Simulation summary

Within DFT (r2SCAN), the Hg_Ga defect (site 7 of 7) in Ga7P4As3 (Cm, #8) (1 out of 14) is found to have a substitution energy of 2.00 eV.
Within hybrid DFT (HSE06), the Sr_Ca defect in BaCaIr2N2 (P-4m2, #115) (1 out of 4) is found to have a substitution energy of 0.32 eV.
Within PET-OMat-S (machine-learned potential), B substituting for Cu in Cu3AsS4 (P-43m) (1 in 12) is found to have a substitution energy of 0.01 eV.
The Hg_In defect in La3Rh2In3 (P31m, #157) (1 out of 9) was studied in r2SCAN+D3(BJ)-ATM+SOC (remark: doubtful: it includes the strain energy of another functional's geometry), where its substitution energy equals -0.07 eV.
The Sb_Se defect in GaPSe4 (P-42c, #112) (1 out of 32) was studied in rVV10, where its substitution energy equals 1.11 eV.
The Bi_Pb defect (site 2 of 5) in Pb5Sn2Se2Te5 (Cm, #8) (1 out of 15) was studied in DFT-PBEsol, where its substitution energy equals 0.86 eV.
Ta substituting for Sr in SrGeO3 (Pm-3m) (1 in 8) was studied in r2SCAN+SOC (remark: doubtful: it includes the strain energy of another functional's geometry), where its substitution energy equals 3.89 eV.
Within hybrid DFT (HSE06), the Li_Mg defect in Mg2Cu3Ge (P6_3/mmc, #194) (1 out of 12) is found to have a substitution energy of 0.00 eV.
Within DFT-PBEsol, the Ga_Mg defect (10-fold site) in Mg4AuSn (R-3m, #166) (1 out of 16) (remark: doubtful) is found to have a substitution energy of 0.12 eV.
The Zn_Co defect in Y5Co2Pt (Fmmm, #69) (1 out of 8) was studied in optB88-vdW (remark: doubtful: it includes the strain energy of another functional's geometry), where its substitution energy equals 0.33 eV.
Sb substituting for Al in A15 Nb3Al (Pm-3n) (1 in 8) was studied in hybrid DFT (HSE06), where its substitution energy equals -0.65 eV.
Within DFT (r2SCAN), S substituting for N in Al4NPAs2 (Pmm2) (1 in 4) (remark: doubtful) is found to have a substitution energy of -0.45 eV.
Within DFT (r2SCAN), Cd substituting for Sn (6-fold site) in CaSn2 (R-3m) (1 in 16) is found to have a substitution energy of 0.25 eV.
Within vdW-DF2, Ru substituting for As (6-fold site) in As2Se3 (C2/m) (1 in 12) (remark: doubtful: it includes the strain energy of another functional's geometry) is found to have a substitution energy of -0.16 eV.
Within r2SCAN+rVV10, the Pb_Ge defect in antiperovskite Ca3GeN (1 out of 8) is found to have a substitution energy of -0.30 eV.
Within vdW-DF, C substituting for N (5-fold site) in Li4Sr3Ge2N6 (C2/m) (1 in 18) (remark: doubtful: it includes the strain energy of another functional's geometry) is found to have a substitution energy of 2.87 eV.
Within BEEF-vdW, the Cu_Ir defect (11-fold site) in Ir3Si2 (P-3m1, #164) (1 out of 18) is found to have a substitution energy of 1.52 eV.
Within DFT-PBEsol, Sn substituting for Ti in Ti2C (I41/amd) (1 in 16) is found to have a substitution energy of 2.36 eV.
Within hybrid DFT (HSE06), the Si_Ge defect in YAlGeO5 (Pbam, #55) (1 out of 4) is found to have a substitution energy of -3.07 eV.
The Ca_Mg defect (site 3 of 3) in Mg9In4 (I4/m, #87) (1 out of 27) was studied in DFT (r2SCAN), where its substitution energy equals -0.30 eV.
Within MACE-MPA-0+D3(BJ) (machine-learned potential), the Br_P defect in TaP (I4_1md, #109) (1 out of 18) is found to have a substitution energy of 3.05 eV.
The Ga_Ge defect in Y3NiAl3Ge2 (P31m, #157) (1 out of 6) was studied in PET-OMat-S (machine-learned potential), where its substitution energy equals 0.39 eV.
Within r2SCAN+D3(BJ), the I_S defect (site 2 of 5) in Hf4ZrS5Se5 (P3m1, #156) (1 out of 15) is found to have a substitution energy of 1.06 eV.
The Sb_Nb defect in Nb2C (P-3m1, #164) (1 out of 18) was studied in DFT-PBEsol, where its substitution energy equals 2.69 eV.